With GGA-PBEsol, we obtain for Ga9Pt2Y3 in #71 (+1% biaxial strain in the (100) plane) a density of states within about 0.4 eV of the Fermi level of 0.337 states/eV per atom.

Calculations on Ba2LaRuS6 in R-3 (at 1.5 GPa) with r²SCAN (remark: doubtful: differences from other cells or methods may come from unequal k-meshes, smearings or other settings) yield a largest spin moment on one atom of 1.722 μB.

With GGA-PBEsol, we obtain for zinc-blende FeN in F-43m (at 6 GPa) (remark: doubtful) a density of states within about 0.2 eV of the Fermi level of 0.668 states/eV per atom and a mean Fermi velocity of 3.609 10⁵ m/s.

With SevenNet-0+D3(BJ) (machine-learned potential), we obtain for GaInS2 in #187 (on the lattice of InGaSe2) (remark: without LO-TO splitting) a top optical phonon of 294 cm-1.

With HSE06, we obtain for W2SeTe3 in #156 a theoretical smallest direct gap of 1.352 eV.

With PBE+D3(BJ), we obtain for PtHfS2Se2 in #6 (-1% uniaxial strain along [010]) a volume of 20.9 Å³/atom.

Calculations on Mg6S5Se in #156 with GGA-PBE yield an energy of formation of -1.40 eV/atom.

With PBE0, we obtain for Zn5S3SeTe in Imm2 a theoretical band gap of 2.87 eV.